Computed values

DFT (r2SCAN) gives LaAu4Ga4 [P42/nmc] a nearest-neighbour bond length d(Au–Ga) of 2.58 Å and a nearest-neighbour bond length d(La–Au) of 3.31 Å.
r²SCAN+U+rVV10 predicts that triclinic LaAg2MnCl8 [P-1] has a nearest-neighbour bond length d(Mn–Cl) of 2.29 Å, a nearest-neighbour bond length d(Ag–Cl) of 2.50 Å and a nearest-neighbour bond length d(La–Cl) of 2.76 Å.
DFT (r2SCAN) predicts that monoclinic La2Mg3Rh2 [C2/m] has a nearest-neighbour bond length d(Mg–Rh) of 2.71 Å and a nearest-neighbour bond length d(La–Rh) of 2.95 Å.
DFT (r2SCAN) gives triclinic CaHf7O15 [P1] a nearest-neighbour bond length d(Hf–O) of 2.00 Å and a nearest-neighbour bond length d(Ca–O) of 2.31 Å.
r²SCAN+rVV10 predicts that monoclinic K2ScNpS4 [P2/m] has a nearest-neighbour bond length d(Sc–S) of 2.63 Å, a nearest-neighbour bond length d(Np–S) of 2.78 Å and a nearest-neighbour bond length d(K–S) of 3.10 Å.
r²SCAN+U gives monoclinic Cs2NiCo3F12 [C2/m] a nearest-neighbour bond length d(Co–F) of 1.89 Å, a nearest-neighbour bond length d(Ni–F) of 1.97 Å and a nearest-neighbour bond length d(Cs–F) of 3.07 Å.
r²SCAN+rVV10 predicts that Na2CrU2Se6 [C2/m] has a nearest-neighbour bond length d(Cr–Se) of 2.61 Å, a nearest-neighbour bond length d(U–Se) of 2.82 Å and a nearest-neighbour bond length d(Na–Se) of 2.96 Å.
DFT (r2SCAN) predicts that monoclinic Mg2CrTiN4 [P2/m] has a nearest-neighbour bond length d(Cr–N) of 2.04 Å, a nearest-neighbour bond length d(Ti–N) of 2.05 Å and a nearest-neighbour bond length d(Mg–N) of 2.17 Å.
DFT (r2SCAN) gives monoclinic FrPuSbO6 [C2/m] a nearest-neighbour bond length d(Pu–O) of 1.96 Å, a nearest-neighbour bond length d(Sb–O) of 1.96 Å and a nearest-neighbour bond length d(Fr–O) of 3.26 Å.
r²SCAN+rVV10 gives monoclinic Rb3NaNp2Se6 [C2/m] a nearest-neighbour bond length d(Np–Se) of 2.84 Å, a nearest-neighbour bond length d(Na–Se) of 3.03 Å and a nearest-neighbour bond length d(Rb–Se) of 3.33 Å.
DFT (r2SCAN) gives hexagonal Hf3SnN2 [P63/mmc] a nearest-neighbour bond length d(Hf–N) of 2.24 Å and a nearest-neighbour bond length d(Hf–Sn) of 3.03 Å.
r²SCAN+rVV10 gives triclinic C12H6N2S3 [P-1] a nearest-neighbour bond length d(C–H) of 1.08 Å, a nearest-neighbour bond length d(C–N) of 1.31 Å, a nearest-neighbour C–C distance of 1.37 Å and a nearest-neighbour bond length d(C–S) of 1.71 Å.